| Compound | Space group | Functional | Formation enthalpy [eV per atom] |
|---|---|---|---|
| C34H42Si4 | P-1, No. 2 | r2SCAN+rVV10 | -0.03 |
| C14H16N2S2 | P21/c, No. 14 | r2SCAN+rVV10 | 0.00 |
| Ca2Rh3IrGe4 | P-4m2, No. 115 | r²SCAN | -0.84 |
| PtGaO2 | R-3m, No. 166 | r²SCAN | -1.40 |
| Rb5Tc2O6 | C2/c, No. 15 | r²SCAN | -1.61 |
| K2MgPuCl6 | P21/c | r2SCAN+U | -2.22 |
| MnAlCl5 | C2/c, No. 15 | r2SCAN+U+rVV10 | -1.65 |
| CeMoO4Cl | Pc, No. 7 | r2SCAN+U | -2.68 |
| NaTlCeS3 | P21/m, No. 11 | r2SCAN+rVV10 | -1.49 |
| Sr2YTaO6 | Fm-3m, No. 225 | r²SCAN | -3.40 |
| La8NiCu2 | C2/m, No. 12 | r²SCAN | -0.09 |
| La3ScAs5 | P63/mcm, No. 193 | r²SCAN | -1.49 |
| KSrIrO3 | C2/m | r²SCAN | -1.77 |
| Ba12Ga6Al | C2/m | r²SCAN | -0.28 |
| Ca2FePdO6 | C2/m, No. 12 | r2SCAN+U | -1.94 |
| TlTaO4 | P2/c, No. 13 | r²SCAN | -2.16 |
| Na6Br5Cl | C2/m, No. 12 | r2SCAN+rVV10 | -1.85 |
| ScMgRhSn | F-43m, No. 216 | r²SCAN | -0.62 |
| PdAg5Au6 | C2/m, No. 12 | r²SCAN | -0.07 |
| Ti7W6O30 | P1, No. 1 | r2SCAN+U | -2.65 |
| Sc3AgZn8 | R3m, No. 160 | r²SCAN | -0.32 |
| SnV3S6 | P6322 | r²SCAN | -0.98 |
| C14H12BrNO | P-1, No. 2 | r2SCAN+rVV10 | -0.07 |
| MgCo6Ge6 | Immm | r²SCAN | -0.08 |
| K2Cl3F6 | P-1, No. 2 | r²SCAN | -1.48 |
| Li2PbNpBr8 | P-1, No. 2 | r2SCAN+U | -1.50 |
| Ba2CeSnS6 | P21/c, No. 14 | r2SCAN+rVV10 | -1.78 |
| SrMg3Si3 | Cmcm, No. 63 | r²SCAN | -0.32 |
| Ca3Pd7As4 | C2/m, No. 12 | r²SCAN | -0.82 |
| NbWO5 | C2/c, No. 15 | r2SCAN+U | -2.53 |
| Na4HgPu3S8 | R-3m | r²SCAN | -1.61 |
| Hf3Co2Ni3 | P-62m, No. 189 | r²SCAN | -0.28 |